First-principles data

* Al3NiRhPt [I4/mmm]: optB88-vdW mean atomic volume 13.4 Å^3/atom
* BaRbBr3 [Pmmn]: HSE06 mean atomic volume 41.3 Å^3/atom
* ScNbO4 [C2/c]: r²SCAN+D3(BJ) mean atomic volume 10.8 Å^3/atom
* GaAlPd4S6 [P1]: PBEsol mean atomic volume 18.5 Å^3/atom